MoAl4 intermetallic (No. 87) was studied in HISS+SOC, where its volume per atom equals 14.9 Å^3/atom.